DFT results

## HgNO2 [P2_1/c, #14], under 6 GPa
HSE06+D3(BJ) results
calculated minimum vertical band gap: 2.443 eV

## In3Al3Sb2As4 [P3m1], -3% biaxial strain in the (11-20) plane
HSE06 results
calculated minimum vertical band gap: 0.913 eV
E_strain: 19.50 meV atom⁻¹
average in-plane stress (tensile positive): -3.806 GPa